Computed values

Compound	Space group	Functional	VRH shear modulus G [GPa]	E_VRH [GPa]	Elastic modulus C11 [GPa]	Elastic modulus C12 [GPa]	Elastic modulus C13 [GPa]	Elastic modulus C33 [GPa]
HfNbO4	I-4m2	SevenNet-l3i5 (machine-learned potential)	28.76	81.80	260.2	190.4	143.4	175.6